Calculated properties

With DD-PBE0 on HSE06 geometries, we obtain for the Mg–Hf complex (MgAl–HfAl) in corundum (aluminum oxide) (charge +1, spin 1/2, about C1 symmetry, nucleus: Al with 6 O at 1.85 to 1.95 Å, 3.28 Å from the atom with the most spin) a spin-up minus spin-down electron count in the atom's Voronoi cell of -0.001 electrons. With binary-encounter-Bethe (BEB) theory on G0W0 levels//ωB97X-D3(BJ), we obtain for gaseous MoCl5(NHMe2) (name: pentachloro(dimethylamine)molybdenum) (remark: not checked against measurements) a Maxwellian-averaged ionization rate coefficient at an electron temperature of 2 eV of 7.2e-16 m³/s, a Maxwellian-averaged ionization rate coefficient at an electron temperature of 3 eV of 6.4e-15 m³/s, a Maxwellian-averaged ionization rate coefficient at an electron temperature of 5 eV of 4.3e-14 m³/s and a Maxwellian-averaged ionization rate coefficient at an electron temperature of 10 eV of 2.3e-13 m³/s. With HISS, we obtain for Na on In's site in zinc-blende InP (F-43m) (net spin 1 μB at charge -1 and 0 μB at charge -2) (remark: this method missed its lab check) a double acceptor level (-/2-) above Ev of 0.71 eV and a double acceptor level (-/2-) below Ec of 1.02 eV. With ωB97X-D3(BJ), we obtain for the product complex of the gas-phase ligand exchange Ta((CH3)3CN)(N(CH3)2)3 + SiH(CH3)3 → TaH((CH3)3CN)(N(CH3)2)2 + Si(CH3)3(N(CH3)2) (singlet) a relative entropy at 298 K and 1 bar (vs. separated reactants) of -199.2 J/(mol K) and a total Hirshfeld charge of the reactant 1 fragment of 0.02 e. With rev-vdW-DF2, we obtain for a two-layer stack of MgCl₂ atop HfS₂ in antiparallel AbC CbA order (sites lettered from the bottom, anions in capitals, strained to a common lattice) (remark: not checked against measurements) a stacking energy ΔE_stack relative to the AbC AcB registry of 54.13 meV per unit cell, a vertical distance between the nearest atomic planes of adjacent layers of 3.589 angstrom and an electrostatic potential jump from the vacuum below to the vacuum above of 102.0 mV. Calculations on Ca on Ga's site next to a vacancy of Ga in wurtzite GaN (P63mc) (net spin 0 μB at charge 0 and 1 μB at charge -1) with HSE06 (remark: from an extrapolated curve; such barriers missed their lab check, and real ones can be far lower) yield a classical hole capture barrier at charge -1 from the configuration coordinate diagram of 0.16 eV. Calculations on VN (Fm-3m) (in shear on (001) along [110], other stresses relaxed) with r²SCAN (remark: in r2SCAN the structure is unstable, or nearly so, even before it's strained; run without spin, though a magnetic state lies lower at the highest stress) yield a strain along the plane normal under 1.4% shear of 0.0 %, a strain along the plane normal under 3.5% shear of 0.0 %, a strain along the plane normal under 7% shear of 0.2 %, a strain along the plane normal under 10.5% shear of 0.4 %, a strain along the plane normal under 14% shear of 0.6 % and a strain along the plane normal under 17.5% shear of 0.9 %. Calculations on a regular O atom near the interface of Al2O3 on cation-terminated In0.5Ga0.5As(001) (1.0 Å into the amorphous Al2O3 from interface 1, the upper cation-terminated (001) face of In0.5Ga0.5As against Al2O3, total charge +1, reaction: H in a bond of the channel → H on the interface's O) with r2SCAN + harmonic transition-state theory (remark: one path at one site in one model; only H's modes are counted, with one too many at the saddle; no tunnelling; not checked against measurements) yield a forward kinetic isotope effect, kH/kD, at 125 °C of 1.6, a forward kinetic isotope effect, kH/kD, at 400 °C of 1.3, a kH/kD for the reverse reaction at 125 °C of 3.7 and a kH/kD for the reverse reaction at 400 °C of 1.9. With r²SCAN, we obtain for a Si vacancy near the interface of SiO2 on Si0.75Ge0.25(110) strained to Si (8.7 Å into the Si0.75Ge0.25 from interface 1, at a site bonded to 4 Si) (remark: one site in one model; a nearby site is lower; a lower state of another sort isn't counted; the same calculation in HSE06 missed its lab check) an effective Hubbard correlation energy U of the defect at charge -1 of 0.12 eV. Calculations on the ligand transfer Cl* + Zn(C2H5)2 → C2H5* + ZnCl(C2H5), which hands C2H5 to a top Zn atom (originally bonded to 4 Cl) on δ-ZnCl2(100) (1.82 nm² cell) with rev-vdW-DF2//r2SCAN+rVV10 (remark: r2SCAN+rVV10 missed its lab check on barriers; a lower path may exist; the saddle may be that of another motion) yield a barrier height measured from the adsorbed state of 0.69 eV, an energy of the TS referenced to the separated reactants of 0.24 eV, an Ea,rev (from an intermediate) of 0.18 eV and an overall energy barrier, desorption included (largest energy rise from any state to any later state) of 0.88 eV. Calculations on an O atom (bonded to 1 In and 3 Zn; 3.63 Å from the defect) at interstitial H (charge +1; as a hydroxyl; nearest metals Zn at 2.2 Å, Zn at 2.5 Å, In at 2.7 Å, In at 2.8 Å and Zn at 2.8 Å) in amorphous indium-zinc oxide (1:3 In:Zn) with r²SCAN (remark: such values missed their lab check; a learned potential made the glass) yield a ¹⁷O QCC (C_Q) of 3.59 MHz and an asymmetry ηQ of the quadrupole coupling tensor of 0.12. Calculations on the gas-phase dissociative electron attachment e⁻ + TiCl3(hmds) → TiCl2(hmds)⁻ + Cl (hmds: bis(trimethylsilyl)amido) with PBE0-D3(BJ)//ωB97X-D3(BJ) (remark: not checked against measurements) yield a thermochemical threshold at 0 K of 2.53 eV.